Computed values

pyrochlore yttrium iridate, nitrogen atom occupying an oxygen lattice site (NO) (next to 2 Ir), 1 of 28 replaced by HSE06 -> N(E) within ~0.4 eV of EF 0.161 states/eV per atom
Ca2PdCuP2 [P-6m2], zirconium atom occupying a calcium lattice site (ZrCa), 1 of 18 replaced by r2SCAN+SOC (remark: doubtful) -> N(E) within ~0.4 eV of EF 0.239 states/eV per atom
Sr3Pt [P312], lanthanum atom occupying a strontium lattice site (LaSr), 1 of 18 replaced by HSE06 -> N(E) within ~0.4 eV of EF 0.566 states/eV per atom
HfPd4Te5Se5 [P3m1], neutral Te vacancy (site 3 of 5), 45-atom cell by optB88-vdW -> N(E) within ~0.4 eV of EF 0.436 states/eV per atom